Calculated properties

r2SCAN+rVV10 run on La2YInN (space group P4/mmm, no. 123) finished: electrons per atom (filled shells, In 5s) = 1.2, band centre from the Fermi level (filled shells, In 5s) = -5.37 eV, electrons per atom (filled shells, In 5p) = 2.3, band centre from the Fermi level (filled shells, In 5p) = -1.36 eV, electrons per atom (filled shells, N 2p) = 4.0, band centre from the Fermi level (filled shells, N 2p) = -3.32 eV
r2SCAN+rVV10 run on Ba(OH)Br·2H2O (space group P4/nmm, no. 129) finished: electrons per atom (filled shells, Br 4p) = 5.8, band centre from the valence band top (filled shells, Br 4p) = -0.80 eV
DFT (r2SCAN) run on La3Ag2In7 (space group R-3m, no. 166) finished: electrons per atom (filled shells, In 5s) = 1.1, band centre from the Fermi level (filled shells, In 5s) = -5.79 eV, electrons per atom (filled shells, In 5p) = 2.2, band centre from the Fermi level (filled shells, In 5p) = -2.91 eV
r2SCAN+rVV10 run on LaSeF (space group P63/mmc) finished: electrons per atom (filled shells, F 2p) = 5.5, band centre from the valence band top (filled shells, F 2p) = -4.33 eV